Calculated properties

According to a mean-field microkinetic model on r2SCAN+rVV10//rev-vdW-DF2 (worse than guessing on published processes), thermal atomic layer deposition of Rh on Rh(111) from Rh(CH₂CHCH₂)₃ and N₂O, with Rh(CH₂CHCH₂)₃ dosed first (doses: 10 Pa for 2 s then 100 Pa for 10 s, with 5 s purges) (remark: this model missed its lab check; the model has no sink for the precursor's carbon, so any that stays limits growth; the slab's lower magnetic state isn't used; self-limited growth) has a net Rh deposition per ALD cycle at 300 °C of 1.4 atoms/nm² and a net Rh deposition per ALD cycle at 400 °C of 1.6 atoms/nm².